amorphous HfO2 with 6.7 OH/nm², reaction [CHO2]* + HfCl4 → Cl* + [CHO2]HfCl3* at a full inhibitor layer of HCOOH (bound by HCOOH + OH* → CHO2* + H2O; 6.7 per nm²), 1.19 nm² cell | HSE06-D3(BJ)//r2SCAN+rVV10 (remark: not checked against measurements; in the adsorbed product the ligand only bridges to the surface; one patch of a glass that a learned potential made) | adsorbed-product state energy with respect to the isolated reactants: -1.19 eV